Calculated properties

Fe2Co4Ni [C2/m], (100) surface, 9.9 Å film
functional: MEAM (force field)
E_surf: 2.26 J/m²

Pt3PdSi4 [Pm], As-on-Si substitution (site 1 of 4), with 6.25% arsenic
functional: WC
electronic density of states near the Fermi level (within about 0.4 eV): 0.286 states/eV per atom

TiTaSi4 [F222], As-on-Si substitution (14-fold site), site fraction 1/24
functional: DFT-PBE
electronic density of states near the Fermi level (within about 0.4 eV): 0.294 states/eV per atom

(11-20)-oriented MoP surface [P-6m2], thickness t = 6.4 Å
functional: DFT-PBE
remark: doubtful: it includes the strain energy of another functional's geometry
E_surf: 2.34 J/m²

HfSn3S8 [P-3m1], ultrathin sheet, 2 monolayers
functional: r2SCAN+D3(BJ)
ionisation energy: 7.05 eV

GeSn4SiN8 [Pm]
functional: DFT-PBEsol
B0: 126 GPa

(11-20)-oriented ZrTaCN surface [R3m], thickness t = 4.8 Å
functional: DFT-PBE
electronic density of states near the Fermi level (within about 0.2 eV): 0.481 states/eV per atom

CaPd2Si2 [I4/mmm], Ge-on-Si substitution, site fraction 1/10
functional: DFT (r2SCAN)
substitution energy E_sub: 0.18 eV